Compound; Symmetry; System; Theory; Remark; Substitutional energy [eV]
rock-salt AgCl; Fm-3m; I substituting for Cl, 1 in 16; r2SCAN meta-GGA; doubtful: it includes the strain energy of another functional's geometry; 0.54
BaMgF₂Cl₂; No. 8; O on the Cl site (site 2 of 4), 1 in 8; DFT (PBE); -; 1.79
Al7PAs6; Cm; Cd substituting for Al (site 1 of 4), 1 in 14; PBE+D3; -; 1.48
TiSn3S4Se4; Cm; Br substituting for S (site 2 of 3), 1 in 8; r2SCAN meta-GGA; -; -0.73
ordered W₀.₅Mo₀.₅SSe; No. 187; Sc on the Mo site, 1 in 4; PET-OMat-S+D3(BJ) (machine-learned potential); -; -0.43
CaZrO3; P3m1; Lu substituting for Zr, under +2% of biaxial strain in the (0001) plane (on the ordered crystal's own axes), 1 in 6; DFT-LDA; -; 2.29
ordered Cd₀.₅Hg₀.₅S₀.₇₅Se₀.₂₅; No. 160; Al on the Hg site (next to 3 S and 1 Se), 1 in 8; PET-MAD-S 1.6 (machine-learned potential); -; -1.99
Ge3Si3N8; R3; Ga substituting for Si, 1 in 6; DFT-LDA; doubtful: it includes the strain energy of another functional's geometry; 2.94
B2 TiRu; No. 221; Sc on the Ti site, 1 in 16; PET-MAD-S 1.6 (machine-learned potential); -; 0.25
Y₃ScCu₄; No. 229; Sr on the Sc site, 1 in 4; DFT (PBE); -; 0.54
V6GaSi; Pm-3; Cu substituting for Ga, 1 in 4; DFT (PBE); doubtful: it includes the strain energy of another functional's geometry; 1.07
MgZn5S3Se3; P3m1; In substituting for Zn (site 1 of 5), 1 in 15; MACE-MPA-0 (machine-learned potential); -; 0.82
MoSeTe; No. 186; Sb on the Se site, under +1% of biaxial strain in the (0001) plane, 1 in 8; PBE+D3(BJ); -; 1.64
ThGa2; P6/mmm; Ta substituting for Th, 1 in 8; r2SCAN meta-GGA; -; 3.79
Ga3AlP2As2; P1; Zn substituting for Al, 1 in 4; r2SCAN meta-GGA; -; 1.34
ordered In₀.₂₅Ga₀.₇₅Se; No. 156; Si on the In site, 1 in 4; rVV10; doubtful; 1.13